Task: estimate the ωB97X-V result for the reactant complex of the gas-phase ligand exchange Mo(N(CH3)2)4 + Al(CH3)3 → Mo(N(CH3)2)3(CH3) + Al(N(CH3)2)(CH3)2 (total electron spin 0) (remark: spin-contaminated).
Answer: Mo-N internuclear distance for the bond broken in going from reactants to products 2.11 Å, bond order (Mayer) of the Mo–N bond broken on going from reactants to products 0.61, Al-C internuclear distance for the bond broken in going from reactants to products 2.02 Å, bond order (Mayer) of the Al–C bond broken on going from reactants to products 0.88, Mo–C separation for the bond created by the reaction 2.85 Å and Mayer bond order of the Mo–C bond formed in the reaction 0.25

Q: What does ωB97X-D3(BJ) give for the gas-phase ligand exchange Mo(CH2CHCH2)Cp(CO)2 + SiH3N(CH3)2 → Mo(N(CH3)2)Cp(CO)2 + SiH3CH2CHCH2?
A: The Mo-N distance (new bond, first product) is 1.95 Å, the Mayer bond order (MBO) of the newly formed Mo–N bond in the first product is 0.90, the first product's Hirshfeld charge on molybdenum is 0.40 e, the d(Si–C) of the new bond in the second product is 1.88 Å, the Si–C Mayer bond order in the second product (new bond) is 1.03 and the Hirshfeld charge on Si in the second product is 0.31 e.